DFT results

At the DFT (PBE) level, ordered Mg0.5Zn0.5O (R3m) (P = 4 GPa) shows a harmonic mean of the directional hole effective masses of 0.767 m_0.
According to DFT (PBE), a sheet of Ge2MoCrTe6 (+1% uniaxial strain in its plane, at right angles to a shortest lattice vector) has a CBM depth below vacuum of 4.80 eV.
At the SevenNet-0 (machine-learned potential) level, LiHf5 (P-62m) shows a V/N of 21.0 Å3/atom.
According to PET-MAD-S 1.6 (machine-learned potential), ordered GaP0.8As0.2 (R3m) has a V/N of 20.7 Å3/atom.